1. P42/mnm phase of SnO2 containing 1.1×10²¹ chlorine atoms per cm³ in place of 2.08% of its oxygen atoms, periodic array of neutral dopants, at the undoped r2SCAN lattice, site symmetry mm2, no spin-orbit coupling: TASK on r²SCAN geometries (remark: the same calculation in HSE06 missed its lab check; another form is close in energy, and other methods may prefer it) rise of the absorption edge (undoped host with as many electrons in rigid bands) 1.405 eV, optical effective mass (undoped host with as many electrons in rigid bands) 0.414 m_e, unscreened plasma energy (undoped host with as many electrons in rigid bands) 1.96 eV